When B$_{3}$Br$_{2}$N$_{3}$Sb$_{2}$Te$_{2}$ (P321) is calculated with DFT-HSE06, the theoretical least direct gap is 1.15 eV and the theoretical band gap with spin-orbit coupling is 0.90 eV.